Simulation summary

LiLa₂Fe₂Po₂O₁₂ [P3, #143] by r²SCAN+U shifted to the HSE06 gap → refractive index extrapolated to infinite wavelength 2.22, electronic contribution to the dielectric constant 4.91, n(589 nm) 2.31, long-wavelength refractive-index anisotropy 0.112, birefringence at a wavelength of 589 nm 0.153, direct absorption onset at α = 1 μm⁻¹ 1.33 eV
TaPdAl [I4mm, #107] by r²SCAN → interband part of Im ε(ω) at a photon energy of 0.5 eV 3.5, interband part of Im ε(ω) at a photon energy of 0.75 eV 28, interband part of Im ε(ω) at a photon energy of 1 eV 30, interband part of Im ε(ω) at a photon energy of 1.25 eV 39, interband part of Im ε(ω) at a photon energy of 1.5 eV 31, interband part of Im ε(ω) at a photon energy of 2 eV 21
AcUN₃ [Pm3̄m, #221] by r²SCAN → energy above the convex hull 52 meV atom⁻¹, cohesive energy Ec 6.28 eV atom⁻¹, calculated density 10.53 g cm⁻³, spin-orbit-corrected formation energy per atom -1.645 eV atom⁻¹
Rb₆Ta₄S₂₅ [C2/c, #15] by r²SCAN+rVV10 → energy above the convex hull 2 meV atom⁻¹, cohesive energy Ec 4.22 eV atom⁻¹, calculated density 3.63 g cm⁻³, spin-orbit-corrected formation energy per atom -0.927 eV atom⁻¹
Hf₂CoGe [Amm2, #38] by r²SCAN → E_form -0.6 eV atom⁻¹
Rb3Nd2AcSe6 [C2/m] by r²SCAN+rVV10 → effective hole mass parallel to a 0.71 mₑ, b-axis hole mass mh,b 0.72 mₑ, effective mass of holes along c* 3.2 mₑ
La₄YBi₅ [I4/m, #87] by r²SCAN+rVV10 → modulus of elasticity in shear 31.2 GPa, Young's modulus 78.6 GPa, Poisson ratio (ν) 0.26, calculated density 7.94 g cm⁻³, bulk modulus (K) 54.3 GPa, universal elastic anisotropy (AU) 1.6
Cr₃FeRh₁₂ [P4/mmm, #123] by r²SCAN → site-resolved magnetic moment (Fe) -3.32 μB
NH₄Sn(SO₄)F [P2₁/c, #14] by r²SCAN+rVV10 → electron mass 19° off the a-axis 0.63 mₑ, electron effective mass at 19° from the normal to the ab plane 1.2 mₑ, effective electron mass in the b direction 4.8 mₑ
Fe2P-type CoNiP by r²SCAN → number of 3d electrons per cobalt atom in filled states 8.0, occupied Co 3d band centre relative to EF -2.02 eV, number of 3d electrons per nickel atom in filled states 8.9, occupied Ni 3d band centre relative to EF -2.03 eV, number of 3p electrons per phosphorus atom in filled states 3.7, occupied P 3p band centre relative to EF -5.64 eV
Ra₂AgScO₄ [P4/mmm, #123] by r²SCAN → energy above the convex hull 0.0 meV atom⁻¹, cohesive energy Ec 5.28 eV atom⁻¹, calculated density 7.51 g cm⁻³, spin-orbit-corrected formation energy per atom -2.629 eV atom⁻¹
V₂PdPt [Cmmm, #65] by r²SCAN → Pd–Pt nearest-neighbor distance 2.71 angstrom, nearest-neighbour V–V distance 2.71 angstrom
Ba₃AlN₃ [P2₁/c, #14] by r²SCAN → conduction-band density-of-states effective mass 4.2 mₑ, effective density of states in the conduction band at room temperature 2.2e+20 cm⁻³, energy separation to the next conduction band 0.00 eV, mh 1.9 mₑ, hole density-of-states effective mass 3.0 mₑ, effective density of states in the valence band at room temperature 1.3e+20 cm⁻³
Mn₅Ga₂Si [I4/mmm, #139] by r²SCAN → average Bader volume per Mn atom 11.7 Å³, average Bader volume per Ga atom 14.3 Å³, average Bader volume per Si atom 15.2 Å³
C₁₉H₁₆ClNO [P1̄, #2] by r²SCAN+rVV10 → average Bader volume per C atom 10.2 Å³, average Bader volume per H atom 6.4 Å³, average Bader volume per O atom 14.2 Å³, average Bader volume per N atom 15.8 Å³, average Bader volume per Cl atom 30.3 Å³
Cd₅(AsO₄)₃Cl [P6₃/m, #176] by r²SCAN → conduction-band density-of-states effective mass 0.29 mₑ, effective density of states in the conduction band at room temperature 3.8e+18 cm⁻³, energy separation to the next conduction band 2.51 eV, mh 1.4 mₑ, hole density-of-states effective mass 5.6 mₑ, effective density of states in the valence band at room temperature 3.4e+20 cm⁻³